Ca2PdNiZn in Imm2 (at 5 GPa) was studied in PET-MAD-S 1.6 (machine-learned potential) (remark: without LO-TO splitting), where its highest phonon wavenumber at q = 0 (without LO–TO splitting) equals 239 cm^-1.